Computed values

Formula & Theory & Minimum distance across the interface d$_{min}$ [Å] & Interface dipole [eV] \\
\hline
SrO(100) covered by TmTl(110), lattice match 2 & r2SCAN+rVV10 & 2.19 & 3.46 \\